Calculated properties

- Pd2P2O7 in C2/c, holes: HSE06 with spin–orbit coupling (remark: The holes are so heavy that they may hop rather than move in bands, which the calculation assumes) absolute Seebeck coefficient S(T = 900 K) at doping level N = 1e+18 cm⁻³ 837 uV/K, absolute Seebeck coefficient S(T = 900 K) at doping level N = 1e+19 cm⁻³ 639 uV/K, absolute Seebeck coefficient S(T = 900 K) at doping level N = 1e+20 cm⁻³ 440 uV/K, absolute Seebeck coefficient S(T = 900 K) at doping level N = 1e+21 cm⁻³ 239 uV/K
- Cs<sub>2</sub>TiF<sub>6</sub> in Fm-3m, #225, electrons: r2SCAN with spin–orbit coupling (remark: The electrons are so heavy that they may hop rather than move in bands, which the calculation assumes) absolute Seebeck coefficient S(T = 900 K) at doping level N = 1e+18 cm⁻³ -879 uV/K, absolute Seebeck coefficient S(T = 900 K) at doping level N = 1e+19 cm⁻³ -681 uV/K, absolute Seebeck coefficient S(T = 900 K) at doping level N = 1e+20 cm⁻³ -482 uV/K, absolute Seebeck coefficient S(T = 900 K) at doping level N = 1e+21 cm⁻³ -282 uV/K
- La<sub>4</sub>Bi<sub>2</sub>O<sub>9</sub> in P1, #1, holes: HSE06 with spin–orbit coupling absolute Seebeck coefficient S(T = 900 K) at doping level N = 1e+18 cm⁻³ 750 uV/K, absolute Seebeck coefficient S(T = 900 K) at doping level N = 1e+19 cm⁻³ 552 uV/K, absolute Seebeck coefficient S(T = 900 K) at doping level N = 1e+20 cm⁻³ 353 uV/K, absolute Seebeck coefficient S(T = 900 K) at doping level N = 1e+21 cm⁻³ 153 uV/K
- Sr<sub>2</sub>NI in R-3m, #166, electrons: HSE06 with spin–orbit coupling absolute Seebeck coefficient S(T = 900 K) at doping level N = 1e+18 cm⁻³ -667 uV/K, absolute Seebeck coefficient S(T = 900 K) at doping level N = 1e+19 cm⁻³ -469 uV/K, absolute Seebeck coefficient S(T = 900 K) at doping level N = 1e+20 cm⁻³ -275 uV/K, absolute Seebeck coefficient S(T = 900 K) at doping level N = 1e+21 cm⁻³ -107 uV/K